Calculated properties

HfCl4 adsorbed on a full inhibitor layer of hexanethiol (bound by HexSH → C6H13S* + ½ H2; 6.1 per nm²) on bare Cu(111) (1.48 nm² cell) was studied in optB88-vdW//r2SCAN+rVV10 (remark: not checked against measurements), where its molecular adsorption energy, E(surface + molecule) − E(surface) − E(molecule) equals -0.39 eV.

Within r2SCAN+rVV10, a Pca2_1 HfO2 (110) slab in vacuum (8 cation layers) (polar axis ∥ c, biaxial strain ε = -3%, uncapped) (remark: not checked against measurements; it may have no barrier to the lower form; only metastable) is found to have a d_1,2 (cation layers numbered from the surface, mean of both surfaces) of 1.390 Å, a d_2,3 (cation layers numbered from the surface, mean of both surfaces) of 2.193 Å, a d_3,4 (cation layers numbered from the surface, mean of both surfaces) of 1.567 Å and a d_4,5 (cation layers numbered from the surface, mean of both surfaces) of 2.103 Å.

The reaction O-[C4H12NSi]* + HfCl4 → O-HfCl3* + [C4H12NSi]Cl at a full inhibitor layer of bis(dimethylamino)dimethylsilane (bound by SiMe2(NMe2)2 + H* → SiC4H12N* + C2H7N; 2.1 per nm²) on amorphous SiO2 with 4.1×10¹⁴ OH/cm² (1.45 nm² periodic slab model) was studied in optB88-vdW//r2SCAN+rVV10 (remark: not checked against measurements; one patch of a glass that a learned potential made; other bonds change too; the slab has a lower form), where its ΔE, separated reactants → adsorbed products equals -0.79 eV and its reaction energy including product desorption, relative to the separated reactants equals 0.10 eV.

Within r2SCAN on r2SCAN+rVV10 geometries, a free-standing (111) film of 8 cation layers cut from non-polar orthorhombic (Pbcn) ZrO2 (indexed on a 5.0 × 5.6 × 5.2 Å cell, bare) (remark: not checked against measurements; the Pbcn crystal isn't quite a minimum; it may have no barrier to the lower form; only metastable) is found to have a γ_surf (mean of both faces) of 1.3 J/m², an E − E(bulk monoclinic P21/c) of 374.3 meV per cation and a magnitude of the vacuum-level step across the film of 0.01 eV.

Within B3LYP-D4/C-PCM, the first intermediate in the aqueous cleavage of the Si-O bond of Si(OSi(OH)3)2F-OSi(OH)3 (a cluster model of SiO2) by HF (3 further explicit waters, etchant at 1 mol/L, associative path; at this point: adduct) is found to have a Si–O distance to the leaving group of 1.673 Å.

hydroxylated rutile SnO2(110), with 4.7 terminal OH and 4.7 bridging OH per nm², after replacing 2.3 OH per nm² by F (in-plane supercell area: 1.29 nm2) was studied in r2SCAN+rVV10 (remark: sensitive to the slab's thickness), where its back-bond scission count per cell equals 0.0.

an isolated pair of neutral H and Ba atoms (lowest electronic state found, spin-unrestricted) was studied in scalar-relativistic Hartree-Fock (remark: unlike r2SCAN's), where its net unpaired electron count at an internuclear distance of 0.1 Å equals 3.

gaseous CuCl(N2) (name: chloro(dinitrogen)copper) was studied in ωB97M-V without VV10//ωB97X-D3(BJ), where its μ_tot equals 5.76 D.